DFT results

Compound; Theory; Remark; Electron barrier [eV]; Hole barrier [eV]
LaSi2/N-terminated diamond(110) stack; r2SCAN with HSE06 band edges; this method failed its lab check; 2.26; 3.04
Ni3Si on Si(001), with segregated As; r2SCAN with HSE06 band edges; this method failed its lab check; 0.38; 0.74
P-3m1 SiTe2(0001) deposited on I4/m Ga2Te5(101); r2SCAN+rVV10 with HSE06 band edges; this method failed a lab check: a barrier's change between two metals on one substrate; 0.81; 0.69
Fm-3m Fe3Si(100) deposited on P4/nmm BaZrN2(001); r2SCAN+rVV10 with HSE06 band edges; this method failed a lab check: a barrier's change between two metals on one substrate; 0.07; 1.91
NiSi/Si(111) stack, with segregated Ge; r2SCAN with HSE06 band edges; this method failed its lab check; 0.60; 0.52
MoIr/CdSe(0001) stack; r2SCAN with HSE06 band edges; this method failed its lab check; -0.30; 1.71
Cmcm CaAg(010) deposited on P-3m1 La2O3(01-11); r2SCAN+rVV10 with HSE06 band edges; this method failed a lab check: a barrier's change between two metals on one substrate; 1.06; 4.21
Mg2Au on Ge(111); r2SCAN with HSE06 band edges; this method failed its lab check; 0.64; 0.02